DFT results

Crystal	Space group	Theory	Result
monoclinic Mo4V2Ge3C3	#15	r2SCAN	N(EF) 0.54 per eV per atom
hexagonal cesium europium sulfide CsEuS2	#194	r2SCAN+rVV10	m(Eu) 6.32 Bohr magnetons; m(S) -0.18 Bohr magnetons
monoclinic lithium yttrium scandium telluride Li3Y2ScTe6	#12	HSE06	computed band gap 1.48 eV
Ti6MnBi2	P-62m	r2SCAN	NN Ti–Mn separation 2.48 angstrom; NN Ti–Bi separation 2.90 angstrom
Sr2YbTaO6	P21/c	r2SCAN	maximum integrated spin magnetization within an atomic sphere 0.94 Bohr magnetons; energy of the most stable non-altermagnetic spin configuration with respect to the most stable altermagnetic one -0.8 meV per magnetic atom
triclinic C6H8GdNO9S	#2	r2SCAN+rVV10	Bader volume averaged over N sites 14.1 Å^3; Bader volume averaged over H sites 3.3 Å^3; Bader volume averaged over Gd sites 13.7 Å^3; Bader volume averaged over C sites 9.2 Å^3; Bader volume averaged over O sites 15.6 Å^3; Bader volume averaged over S sites 3.5 Å^3
monoclinic RbSbOSe	#9	r2SCAN+rVV10	electron mass 5° off the c-axis 0.43 mₑ; effective electron mass in the b direction 0.91 mₑ; effective mass of electrons at an angle of 5° to the normal of the (100) plane 2.5 mₑ
orthorhombic ZrTiIr2 intermetallic	#63	r2SCAN	real permittivity ε′ at 633 nm 11; ε″(633 nm) 24
monoclinic Rh2TeSeBr2	#8	r2SCAN+rVV10 shifted to the HSE06 gap	refractive index n (λ → ∞) 3.17; ion-clamped dielectric constant 10.1; index of refraction at 589 nm 4.13; static electronic birefringence 0.453; 589 nm birefringence 0.719; direct-transition absorption onset at α = 1 × 10⁴ cm⁻¹ 1.80 eV
tetragonal Sc4Ru3Rh intermetallic	#139	r2SCAN	wavelength of the dip in R(λ) 650 nm; reflectivity at the bottom of the spectral dip 36 %
rhombohedral chromium zirconium selenide CrZr3Se8	#166	r2SCAN+rVV10	maximum integrated spin magnetization within an atomic sphere 2.83 Bohr magnetons
triclinic C12H13CuN3O6	#2	HSE06	computed lowest direct bandgap 2.41 eV